{"formula": "baddeleyite-type HfO2", "case": "Ta interstitial, spin magnetic moments of 0 and 1 μB in charge states +5 and +4, respectively", "xc": "HSE06", "remark": "the same atoms are lower as another defect; an unsure charge correction", "transition level above valence band (+5/+4) [eV]": 2.21, "transition level below conduction band (+5/+4) [eV]": 3.51}
{"formula": "InSb-I", "case": "Sn-for-In substitution", "xc": "r2SCAN+rVV10 with HSE06 band edges + a hydrogenic model with r2SCAN's band mass", "remark": "an unsure finite-size correction; spin-orbit coupling matters here, and is left out; this method missed its lab check", "transition level above valence band (+1/0) [eV]": 0.36, "transition level below conduction band (+1/0) [eV]": 0.00}